{"formula": "polar orthorhombic (Pca21) HfO2 with Ba on 3.12% of the cation sites and compensating vacancies on 1.56% of the O sites", "case": "(111) film at +3% biaxial strain, one quasi-random Hf31BaO63 cell, uniform polarization reversal with the polar and spacer layers swapping roles", "xc": "r2SCAN meta-GGA", "remark": "not checked against measurements", "switching barrier E_b [meV per formula unit]": 29.6, "energy of the switched state referenced to the as-built state, dopants staying on the same sites [meV per formula unit]": 12.7, "P_sp (half the switching charge along c) [μC cm⁻²]": 36.2}